| Crystal | Symmetry | Case | Theory | Remark | Scandium-45 isotropic hyperfine constant [MHz] | ⁴⁵Sc dipolar hyperfine coupling constant T (A∥ = a_iso + 2T) [MHz] |
|---|---|---|---|---|---|---|
| HfZrO4 (HZO) | Pc | complex of Hf-site Sc and an O-site vacancy, polar orthorhombic phase, Hf and Zr in alternate (001) planes, charge +2, spin 1/2, on the O site with 2 Hf and 1 Zr at a mean 2.11 Å, about C1 symmetry, nucleus: Sc with 6 O at 2.05 to 2.24 Å, part of the defect, 2.24 Å from the atom with the most spin | DD-PBE0 on HSE06 geometries | transition-metal guests' couplings missed their lab check | -8.71 | 1.00 |
| monoclinic zirconia | - | complex of Zr-site Sc and Zr-site Y, charge -1, spin 1/2, about C1 symmetry, nucleus: Sc with 7 O at 2.08 to 2.28 Å, part of the defect, 2.15 Å from the atom with the most spin | DD-PBE0 on HSE06 geometries | transition-metal guests' couplings missed their lab check; this charge is never the stable one | -12.8 | 0.34 |